{"compound": "BaRhF6", "space_group": "Fm-3m, no. 225", "method": "HSE06", "calculated band gap E_g [eV]": 2.4}
{"compound": "Sc3Ni2Ga", "space_group": "P4/mmm, no. 123", "method": "r2SCAN", "Sc 3d orbital occupancy per atom": 1.9, "mean energy of the filled scandium 3d states measured from the Fermi level [eV]": -2.10, "Ni 3d orbital occupancy per atom": 8.9, "mean energy of the filled nickel 3d states measured from the Fermi level [eV]": -2.09, "Ga 4s orbital occupancy per atom": 1.2, "mean energy of the filled gallium 4s states measured from the Fermi level [eV]": -6.54}